First-principles data

r²SCAN run on amorphous indium-zinc oxide (1:1 In:Zn), In atom (neighbours O at 2.08, 2.12, 2.12, 2.13 and 2.25 Å; nearest metal In at 3.20 Å; 4.37 Å from the defect) at an O vacancy (charge +1; the missing O was bonded to 3 In; nearest metals In at 2.2 Å, In at 2.2 Å, In at 2.4 Å, Zn at 3.2 Å and Zn at 3.4 Å) (remark: not checked against measurements; a learned potential made the glass; it may ionize in a larger cell; this method's Ga and In couplings were 30 to 70% too small in two measured radicals; the isotropic part lacks core polarization; this form is never the stable one in HSE06) finished: A_iso(¹¹⁵In) = 100 MHz, principal value of A(¹¹⁵In) with the smallest magnitude = 96.0 MHz, middle eigenvalue of the In-115 hyperfine matrix (ordered by magnitude) = 97.0 MHz, principal hyperfine parameter Aii of ¹¹⁵In (largest in magnitude) = 105 MHz
HISS run on N2 molecule at an interstitial site in amorphous InGaZnO with an In:Ga:Zn ratio of 1:2:1, at a site beside a void where it rests at charge 0 as an N2 molecule, with N bonded to no metal, and N bonded to no metal, Fermi level at the conduction band minimum, against N2 gas (remark: a learned potential made the glass; not checked against measurements; without dispersion; one site in one model; includes a lasting rearrangement of the glass) finished: formation energy of the defect in the 0 charge state = 1.16 eV
transition-state theory on r²SCAN+rVV10 run on a-SiO2 with a surface OH coverage of 4.1 per nm², (cyclopentadienyl)trimethoxohafnium adsorbed on a full inhibitor layer of acetic acid (bound by AcOH + OH* → C2H3O2* + H2O; 3.4 per nm²), less one molecule per cell,, 1.45 nm² cell (remark: not checked against measurements; one patch of a glass that a learned potential made; the slab has a lower form; with estimated vibrations) finished: Arrhenius parameter Ea of molecular desorption at 250 °C = 1.11 eV, log10 of the pre-exponential factor for molecular desorption in s⁻¹ at 250 °C = 21.8, log10 of the rate coefficient for molecular desorption in s⁻¹ at 150 °C = 8.6, log10 of the rate coefficient for molecular desorption in s⁻¹ at 250 °C = 11.1, log10 of the rate coefficient for molecular desorption in s⁻¹ at 350 °C = 12.8
HSE run on a regular O atom near the interface of amorphous Al2O3 on amorphous InGaZnO4, 2.4 Å into the amorphous InGaZnO4 from interface 1, total charge +1, reaction: O-H → H on another O, sought towards the channel's middle (remark: one path at one site in one model; may include a change elsewhere in the stack; the products have a lower arrangement; not checked against measurements) finished: ETS − EFS = 0.28 eV, energy of reaction (final minus initial state) = -0.07 eV